Computed values

We ran PBE+D3 on CO2 in P6222 and found that its theoretical bandgap is 6.28 eV.
When Ga2AsN3 in R3 is calculated with AM05, the theoretical bandgap is 0.00 eV.